{"formula": "clean monoclinic HfO2(-111) surface", "case": "one impact of a neutral 25 eV H atom, incident along the normal, aimed at a point 0.1 Å from the highest Hf atom, on a line that passes 1.69 Å from O at the top and 0.10 Å from Hf 0.9 Å below the top, slab at 0 K", "xc": "r2SCAN molecular dynamics", "remark": "not checked against measurements; one trajectory, not a mean", "E_kin(reflected H) [eV]": 24.43, "percentage of initial kinetic energy retained by the reflected hydrogen [%]": 97.7, "θ_out of reflected H w.r.t. the surface normal [degrees]": 19, "scattering angle θ of reflected hydrogen (from the direction of incidence) [degrees]": 161}